formula & symmetry & case & theory & remark & shortest distance from Ir to the nearest Ir [Å] & shortest distance from Ir to the nearest Si [Å] & shortest distance from Si to the nearest Si [Å] \\
\hline
IrSi & Pnma, orthorhombic & anti-site disordering, chemical long-range order 0.90 on a scale from 0 for random to 1 for ordered & GGA-PBEsol & a cell changed shape, which a film might not allow & 2.44 & 2.29 & 2.37 \\